Simulation summary

| Crystal | Case | Theory | Remark | Reaction enthalpy at 298 K [kJ/mol] |
|---|---|---|---|---|
| gas-phase protolysis Sc(Me-amd)Cp2 + HCl → ScCp2Cl + HMe-amd | HMe-amd: N,N'-dimethylacetamidine, Me-amd: N,N'-dimethylacetamidinate | r2SCAN-D4//ωB97X-D3(BJ) | the same calculation in ωB97M-V missed its lab check on transition metals' reaction enthalpies | -18.1 |